Computed values

CGe6Si (P3m1) (under biaxial strain of -1.5% in the (0001) plane) was studied in LDA, where its density of states within about 0.2 eV of the Fermi level equals 0.092 states/eV per atom.

GaRu3Sc2 (Cmmm) was studied in PET-MAD-S 1.6 (machine-learned potential) (remark: without LO-TO splitting), where its top optical phonon equals 273 cm-1.

Within r2SCAN, LaZnN (P42/mmc) (on the lattice of LaNiN) is found to have a resistivity times mean free path, ρλ (along c) of 18.24 10⁻¹⁶ Ω m².

Cu2MgSeSiTe3 (Cm) was studied in SevenNet-l3i5 (machine-learned potential) (remark: without LO-TO splitting), where its top optical phonon equals 340 cm-1.